Calculated properties

formula & system & method & ΔZPE‡ (relative to the adsorbed state) [eV] & zero-point energy correction to the TS energy with respect to the isolated reactants [eV] & zero-point contribution to the pre-reaction co-adsorption energy of the two molecules [eV] & ΔE$_{ZPE}$ (separated reactants → separated products) [eV] \\
\hline
Si(111), with one H on each top Si atom & etch step (*Si)SiH2F + HF(g) + H2O(g) → *SiH + H2O(g) + SiH2F2(g) (HF breaking the last Si-Si back bond, with H2O as the proton's relay), 1.15 nm² cell & r²SCAN+rVV10 & 0.02 & 0.17 & 0.16 & 0.03 \\